crystal, symmetry, method, remark, energy of formation [eV/atom]
sodium yttrium oxide (NaYO2), R-3m, MACE-MPA-0+D3(BJ) (machine-learned potential), -, -3.02
ordered GaP0.25As0.75, R3m, r2SCAN, doubtful: it includes the strain energy of another functional's geometry, -0.46